{"compound": "Bi2Te3", "system": "sheet", "method": "HSE06", "ionization potential [eV]": 5.73}
{"compound": "GeHf₂C₂Sn", "space_group": "Imm2", "method": "PBEsol", "density [g/cm³]": 8.447, "mean distance to the nearest neighbour [Å]": 2.245, "lattice constant a [Å]": 3.590, "lattice constant b [Å]": 11.22, "lattice constant c [Å]": 5.585, "mean distance from the Hf site to its 3 nearest neighbours [Å]": 2.149}